We ran DFT (PBEsol) on the neutral point defect Ba$_{\mathrm{Pr}}$ in Ba$_2$PrSbO$_6$ [R$\bar{3}$, rhombohedral] (supercell of 40 atoms) and found that its mean outward displacement of first-shell atoms from the defect site is 0.153 angstrom and its maximum atomic displacement in the host lattice is 0.232 angstrom. We ran DFT (PBEsol) on the neutral point defect Ni$_{\mathrm{Co}}$ (next to 6 Co, 1 Mo, 2 Ni and 3 Ti) in Ti$_2$MoCo$_6$Ni$_3$ [R3m, rhombohedral] (supercell of 36 atoms) and found that its mean outward displacement of first-shell atoms from the defect site is 0.008 angstrom and its maximum atomic displacement in the host lattice is 0.027 angstrom. We ran r2SCAN meta-GGA on a neutral Sc-on-Al antisite in Sc3PtGa2Al3 [P-62m] (27-atom cell) and found that its mean outward displacement of first-shell atoms from the defect site is 0.044 angstrom and its maximum atomic displacement in the host lattice is 0.053 angstrom. We ran DFT (PBEsol) on a neutral As vacancy in BaCu4As2 [R-3m] (28-atom cell) and found that its mean outward displacement of first-shell atoms from the defect site is -0.143 angstrom and its maximum atomic displacement in the host lattice is 1.271 angstrom.